Calculated properties

With r2SCAN+rVV10, we obtain for hexagonal CdSe(11-20) on monoclinic Zn3Mo2O9(001) an interfacial work of separation of 0.713 J/m², a closest atomic contact across the interface of 2.26 Å and an interface dipole potential of -1.43 eV.
With r2SCAN+rVV10, we obtain for orthorhombic Al4CO4(010) on orthorhombic Zn2SnO4(010) [spinel (110)] an interfacial work of separation of 1.89 J/m², a closest atomic contact across the interface of 1.78 Å and an interface dipole potential of 1.57 eV.